DFT results

| crystal | symmetry | system | functional | remark | result |
|---|---|---|---|---|---|
| rutile titanium dioxide | - | (Mg_Ti–H_i) defect complex, charge 0, spin 1/2, about C1 symmetry, nucleus: Mg with 6 O at 2.02 to 2.09 Å, part of the defect, 2.09 Å from the atom with the most spin | PBEsol on HSE06 geometries | this charge is never the stable one; the isotropic part lacks core polarization | isotropic ²⁵Mg hyperfine coupling a 1.66 MHz; axial ²⁵Mg hyperfine coupling b (A∥ = a + 2b) -0.19 MHz |
| (Ga, P)-codoped t-Hf0.5Zr0.5O2 (P42/nmc) with dopants on 6.25% and 6.25% of cation sites, respectively | - | cell and ions relaxed to zero stress, single Hf14Zr14Ga2P2O64 SQS cell | LDA | not checked against measurements; the tetragonal cell is distorted, and is tetragonal only on average | mean optical permittivity 5.13 |
| transition state for the gas-phase protolysis reaction WO(CH3O)2F2 + CH3OH → WO(CH3O)3F + HF | - | on the singlet surface | ωB97X-D3(BJ) | - | H-F distance (forming bond) 1.14 Å; H-F Mayer bond order (forming bond) 0.51 |
| amorphous In-Ga-Zn oxide (In:Ga:Zn = 1:4:1) | - | Ga atom (bonded to 5 O; 3.58 Å from the defect) at interstitial H (charge +1; as a hydroxyl; nearest metals Zn at 2.4 Å, Ga at 2.6 Å, In at 2.7 Å, Ga at 2.9 Å and Ga at 3.3 Å) | HSE06 on r2SCAN geometries | such values missed their lab check; a learned potential made the glass; the sign means little, as η is near 1 | quadrupole coupling C_Q of ⁷¹Ga -19.2 MHz |
| (101)-oriented alpha-cristobalite SiO2 with 4.9 Q3 Si-OH surface sites per nm² | - | band of the bend of OH bonded to Hf and Si (one mode per cell) at the reacting site after the step O-SiMe3* + HfCl4 → O-HfCl3* + SiMe3Cl (earlier: SiMe3(NMe2) binds at O-H and loses NMe2 as HNMe2), 1.6 nm² surface cell | PBEsol | not checked against measurements; the product may have lower forms | infrared intensity (per cell, field normal to the surface) 110 km/mol |
| Mo((CH3)3CN)2Cl2 adsorbed on Mo(110) precovered with 14.3 Al per nm² | - | supercell area of 1.75 nm² | rev-vdW-DF2 | this method missed its lab check on clean surfaces; an adsorbed state may be short-lived; it may split as it lands | adsorption energy (negative if bound) -2.57 eV |
| c-indium(III) oxide | - | point defect C_O, charge +3, spin 1/2, about C1 symmetry, nucleus: In with 5 O at 2.09 to 2.14 Å, 3.64 Å from the atom with the most spin | r2SCAN on HSE06 geometries | this charge is never the stable one | quadrupole coupling eQVzz/h of ¹¹⁵In 212 MHz; net spin on the atom (in its Voronoi cell) 0.004 electrons |
| HfS2/CuInP2Se6 heterostructure (monolayer on polar monolayer) | - | √3 × √3 R30° on 1 × 1, polar layer strained to fit, switching from the away-from-HfS2 to the toward-HfS2 dipole state | HSE06-D3(BJ) on r2SCAN+rVV10 geometries | not checked against measurements; probably too large, from the D3 term | change in energy -2.17 meV/Å² |
| threefold-coordinated Ge with two Si and one Ge neighbours and an unpaired dangling bond, near SiO2 on relaxed Si0.75Ge0.25(001) | - | 0.9 Å into the Si0.75Ge0.25 from interface 1, total charge 0, reaction: Ge• + HCl → Ge-Cl + H | r2SCAN+rVV10 | one path at one site in one model; the released atom ends up bonded, not free; an end point may not be fully relaxed; the path dips below its start; the path dips below its end; the products have a lower arrangement; not checked against measurements | reaction energy (final less initial state) -0.24 eV |
| near-interface oxygen vacancy in a-HfO2/a-SiO2, structural model 2 | - | 5.4 Å into the amorphous HfO2 from interface 1, total charge 0, reaction: among the atoms of the O vacancy + H2, a step that breaks Hf-H, Hf-H, Hf-H and Hf-O and forms Hf-H, Hf-H, Hf-O, Hf-H and Hf-O | r2SCAN + harmonic transition-state theory | one path at one site in one model; a more direct path may be much lower; only H's modes are counted, with one too many at the saddle; no tunnelling; not checked against measurements | kinetic isotope effect on the forward rate, hydrogen over deuterium (at 125 °C) 1.0; kinetic isotope effect on the forward rate, hydrogen over deuterium (at 400 °C) 1.0; kinetic isotope effect on the reverse rate, hydrogen over deuterium (at 125 °C) 1.0; kinetic isotope effect on the reverse rate, hydrogen over deuterium (at 400 °C) 1.0 |
| monoclinic HfO2 | P21/c | Co on Hf's site, charge -2, 3 unpaired electrons, no free-carrier scattering, 1e20 defects/cm³, averaged over directions | HSE06 (partly with r2SCAN force constants) + T-matrix and Boltzmann transport | the same calculation in r2SCAN missed its lab check on dopants that give free carriers; leaves out scattering by the defect's spin or reorientation; the host's anharmonic force constants fit less well than usual | lattice thermal conductivity at 300 K (with only the defect's mass change) 12.4 W/(m K) |
| amorphous In-Zn-O with In:Zn = 2:1 | - | In atom (bonded to 5 O; 3.82 Å from the defect) at interstitial H (charge +1; as a hydroxyl; nearest metals Zn at 2.4 Å, In at 2.5 Å, Zn at 2.5 Å, In at 2.9 Å and Zn at 3.1 Å) | HSE06 on r2SCAN geometries | such values missed their lab check, which had only other elements; a learned potential made the glass | quadrupole coupling C_Q of ¹¹⁵In 345 MHz |
| amorphous Ga-Zn-O with Ga:Zn = 2:1 | - | O atom (bonded to 3 Ga; to 3 Ga and 1 Zn without the defect; 3.50 Å from the defect) at an O vacancy (charge +2; the missing O was bonded to 3 Ga; nearest metals Ga at 2.5 Å, Ga at 3.3 Å, Zn at 3.3 Å, Zn at 3.4 Å and Ga at 3.5 Å) | LAK on r2SCAN geometries | such values missed their lab check; a learned potential made the glass; includes a lasting rearrangement of the glass | quadrupole coupling C_Q of ¹⁷O 4.12 MHz |
| a-Ta2O5 surface, OH coverage 4.7 nm⁻² | - | reaction O-Ta(NMe2)4* + H2O → O-Ta(NMe2)3(OH)* + HNMe2 (co-reactant's ligand exchange; following O-H* + Ta(NMe2)5 → O-Ta(NMe2)4* + HNMe2; the grafted Ta is bonded to one O and one OH of the surface), 1.27 nm² supercell | r2SCAN+rVV10 | one patch of a glass that a learned potential made | Ta-O distance at the transition state (a bond that the reaction forms) 2.33 Å; H-O distance at the transition state (a bond that the reaction forms) 1.66 Å; H-N distance at the transition state (a bond that the reaction forms) 1.46 Å; O-H distance at the transition state (a bond that the reaction breaks, shorter of two) 0.99 Å; O-H distance at the transition state (a bond that the reaction breaks, longer of two) 1.09 Å; Ta-N distance at the transition state (a bond that the reaction breaks) 2.18 Å |
| amorphous 2:1:2 indium-gallium-zinc oxide | - | O atom (bonded to 3 In and 1 Ga at 2.04 to 2.29 Å), no defects, quench #7 | r2SCAN with semicore states | such values missed their lab check; a learned potential made the glass | quadrupole coupling C_Q of ¹⁷O -2.85 MHz |
| amorphous In-Ga-O with In:Ga = 1:5 | - | O atom (bonded to 3 Ga; to 2 Ga without the defect; 3.98 Å from the defect) at an O vacancy holding two H (charge +2; as one H on metal and a hydroxyl; the missing O was bonded to 1 In and 2 Ga; nearest metals Ga at 1.8 Å, Ga at 1.9 Å, In at 2.5 Å, Ga at 3.2 Å and Ga at 3.6 Å) | LAK on r2SCAN geometries | such values missed their lab check; a learned potential made the glass | quadrupole coupling C_Q of ¹⁷O 5.40 MHz |
| a-InGaZnO4 with OH coverage of 6.9 nm⁻² | - | surface Ga atom (bonded to 5 O; 4.8 Å below the adsorbate-free surface's top heavy atom) beside the adsorbed product of the step O-H* + O-Ta(NMe2)4* → (O)2Ta(NMe2)3* + HNMe2 (earlier: Ta(NMe2)5 binds at O-H and loses NMe2 as HNMe2), θ = 0.86 nm⁻² | r2SCAN ΔSCF on r2SCAN+rVV10 geometries | its lab check passed, but had no case like this; one small patch, and a learned potential made the glass; the surface is metastable, as it has a lower form; the product may have lower forms | core-level Ga 2p3/2 binding-energy shift (relative to the substrate's own line) 0.02 eV; initial-state part of the Ga 2p3/2 shift (relative to the substrate's own line) 0.05 eV; final-state (screening) part of the Ga 2p3/2 shift (relative to the substrate's own line) -0.03 eV |
| amorphous 1:1:2 indium-gallium-zinc oxide | - | Ga atom (bonded to 4 O at 1.81 to 1.90 Å), no defects, quench #8 | LAK on r2SCAN geometries | such values missed their lab check; a learned potential made the glass | quadrupole coupling C_Q of ⁷¹Ga -19.1 MHz |
| the aqueous cleavage of the Si-O bond of Si(OH)F2-OH by HF with HCl | - | 3 further explicit waters, etchant at 1 mol/L, its parts already together, associative path | LC-ωPBE-D3(BJ)/SMD//B3LYP-D4 | this method missed its lab check; the change with temperature is unreliable | log10 of the Eyring rate per bond in s⁻¹ (80 °C, 1 mol/L of preassociated etchant) 4.7 |
| a rearranged form of bare C54-TiSi2(001), after adsorbing 0.6 Br per nm² | - | 1.57 nm² cell | r2SCAN+rVV10 | a rebuilt layer, which a real surface needn't reach | number of broken back bonds in the cell 5 |
| Cu2O | Pn-3m | Zn on Cu's site next to a vacancy of O, charge +1, atom: Zn with 1 O at 1.93 Å and 3 Cu at 2.46 to 2.48 Å, part of the defect | HSE06 ΔSCF on r2SCAN geometries | such values missed their lab check, which had only other elements | core-level Zn 2p binding-energy shift (relative to Zn on Cu's site at charge +1) -0.34 eV |
| amorphous In-Ga-O with In:Ga = 1:1 | - | Ga atom (bonded to 4 O; 3.62 Å from the defect) at an O vacancy holding one H (charge +1; as H on metal; the missing O was bonded to 1 In and 2 Ga; nearest metals Ga at 1.6 Å, In at 2.2 Å, Ga at 2.8 Å, In at 3.4 Å and Ga at 3.6 Å) | r2SCAN | such values missed their lab check; a learned potential made the glass; includes a lasting rearrangement of the glass | quadrupole coupling C_Q of ⁷¹Ga -18.7 MHz; field-gradient asymmetry η 0.77 |
| one Ru adatom on the Ag(111) surface biaxially compressed by 1.5% | - | - | transition-state theory on RPBE with r2SCAN+rVV10's prefactor | not checked against measurements; only a scale, as the barrier is under 3 kT | rate per path of hopping in the easiest direction (25 °C) 1e+12 s⁻¹; rate per path of hopping in the easiest direction (100 °C) 1.1e+12 s⁻¹; rate per path of hopping in the easiest direction (250 °C) 1.3e+12 s⁻¹; rate per path of hopping in the easiest direction (400 °C) 1.3e+12 s⁻¹ |
| surface reaction O2(ad) → 2 O(ad) on Ir(111) with coadsorbed acetylacetonate (acac) at 3.1 nm⁻² | - | 1.61 nm² cell, acac: acetylacetonate | harmonic transition-state theory on r2SCAN+rVV10//rev-vdW-DF2 | the same calculation in rev-vdW-DF2 missed its lab check on clean surfaces' barriers; the layer rearranges into a lower form than its reference; the layer has a lower arrangement that the search missed; counts from the reactant's rearranged layer; the search may have missed a lower arrangement of the layer | log10 of the backward rate constant in s⁻¹ (300 °C, per site at unit coverages) -9.2 |
| amorphous In-Ga-O with In:Ga = 3:1 | - | In atom (bonded to 4 O; to 5 O without the defect; 3.89 Å from the defect) at interstitial H (charge -1; as a hydroxyl; nearest metals In at 2.6 Å, In at 2.6 Å, In at 2.9 Å, In at 3.2 Å and In at 3.5 Å) | LAK on r2SCAN geometries | such values missed their lab check, which had only other elements; a learned potential made the glass; metals trap two of the electrons, and in HSE06 such forms are almost never as stable as charge +1 | quadrupole coupling C_Q of ¹¹⁵In -263 MHz |
| Si0.5Ge0.5(100)-(2×1), with one Cl on each dimer atom | - | etch step (*Si)GeCl3 + *Si-Cl → *Si-*Si + GeCl4(g), where the two that stay were already bonded before the step (GeCl4 leaving, with a neighbour's Cl; once the site has reacted with 2 HCl), at the Ge that starts bonded to Cl at 2.15, Cl at 2.15, Cl at 2.15 and Si at 2.43 Å, whose 2.43 Å bond breaks, 1.22 nm² cell | HSE06-D3(BJ)//r2SCAN+rVV10 | includes the strain of a crowded layer; its k-points omit Γ, so the gap may be too wide; one random arrangement of the alloy | calculated gap of the thin slab with its surface states (before the step) 2.00 eV; highest occupied level of the slab (before the step, relative to vacuum) -6.61 eV; lowest unoccupied level of the slab (before the step, relative to vacuum) -4.61 eV; calculated gap of the thin slab with its surface states (at the transition state) 0.68 eV |
| HZO (HfZrO4) | Pc | (W_Hf–v_Hf) defect complex, polar orthorhombic phase, Hf and Zr in alternate (001) planes, charge -3, spin 1/2, about C1 symmetry, nucleus: Zr with 7 O at 2.04 to 2.27 Å, 3.49 Å from the atom with the most spin | r2SCAN on HSE06 geometries | hardly checked against measurements for such a metal; the isotropic part lacks core polarization; in a test radical the isotropic part was over 25% off the all-electron value | axial ⁹¹Zr hyperfine coupling b (A∥ = a + 2b) 0.29 MHz |
| monoclinic gallium(III) oxide | - | point defect Au_Ga, charge +1, spin 1/2, on the Ga site with 6 O at a mean 2.00 Å, about C1 symmetry, nucleus: Ga with 4 O at 1.83 to 1.85 Å, 3.42 Å from the atom with the most spin | PBEsol on HSE06 geometries | - | quadrupole coupling eQVzz/h of ⁶⁹Ga 12.3 MHz; net spin on the atom (in its Voronoi cell) 0.004 electrons |
| Mg replacing Ni at the coincidence interface of NiAl(110) with O-terminated α-quartz SiO2(0001) | - | one solute per 1.74 nm² of interface, lattice-matched at 15:8 surface cells with a 30° twist, mismatch strain of 2.9% and 0.8% taken up by SiO2 | r2SCAN | not checked against measurements; an idealized interface, with no sites tried inside the SiO2; the partner has distorted; the solute relaxes over 1 Å off that site | segregation energy from a substitutional site in bulk NiAl (negative if bound) (most stable site) -3.38 eV |
| cubic Y2O3 | Ia-3 | Al on Y's site, charge +1, spin 1/2, on the Y site with 6 O at a mean 2.28 Å, about C1 symmetry, nucleus: O with 1 Al at 1.88 Å and 3 Y at 2.40 to 2.54 Å, 2.96 Å from the atom with the most spin | PBEsol on HSE06 geometries | - | isotropic ¹⁷O hyperfine coupling a -1.85 MHz; axial ¹⁷O hyperfine coupling b (A∥ = a + 2b) -9.31 MHz; quadrupole coupling eQVzz/h of ¹⁷O -2.05 MHz; net spin on the atom (in its Voronoi cell) 0.060 electrons |
| amorphous Ga-Zn-O with Ga:Zn = 1:5 | - | Zn atom (bonded to 4 O; 3.07 Å from the defect) at an O vacancy holding one H (charge -1; as H on metal; the missing O was bonded to 4 Zn; nearest metals Zn at 1.6 Å, Zn at 1.8 Å, Zn at 2.1 Å, Zn at 2.3 Å and Zn at 3.1 Å) | HSE06 on r2SCAN geometries | such values missed their lab check; a learned potential made the glass; it may ionize in a larger cell; metals trap two of the electrons, and in HSE06 such forms are almost never as stable as charge +1 | quadrupole coupling C_Q of ⁶⁷Zn 29.6 MHz |
| aqueous conversion of [Ca(C2O4)(OH)(H2O)6]⁻ (distorted dodecahedral, singlet, ligand bound by 1 carboxyl O) to [Ca(C2O4)(OH)(H2O)5]⁻ (capped trigonal prismatic, singlet, ligand bound by 1 carboxyl O) | - | balanced by liquid water; ligand, in any protonation state: oxalate | LC-ωPBE-D3(BJ)/SMD//B3LYP-D4 with no outer waters | not checked against measurements | standard Gibbs energy change at 25 °C -7.8 kJ/mol |